Simulation summary

crystal; space group; system; method; remark; result; observed
C16H8F6O6S2; P-1; at 1 GPa; HSE06+D3; doubtful; CBM effective mass 2.65 mₑ; -
α-MnSO4; -; -; PBEsol; -; maximum site-projected spin moment 4.082 μ_B; ordered moment = 4.8 μB (orthorhombic, for Mn, 4.2 K)